Simulation summary

transition-state theory on rev-vdW-DF2//r2SCAN+rVV10 (no better than guessing on published processes) predicts that the initial uptake of tetrakis(dimethylamido)hafnium after the inhibitor trimethoxy(propyl)silane (100 Pa; a full layer wherever it stays) on bare W(110) vs. methylated amorphous SiO$_2$ standing in for SiOCH, σ(Si-CH$_3$) = 2.8 nm⁻², σ(OH) = 1.4 nm⁻² (at 10 Pa precursor) (remark: this method missed its lab check on sticking probabilities; first steps on ideal surfaces, not a film's selectivity; one patch of a glass that a learned potential made; the slab may have a lower form; this approach missed its lab check on selectivity) has a decadic logarithm of the uptake rate ratio r(W(110))/r(SiOCH) at 150 °C of -18.8.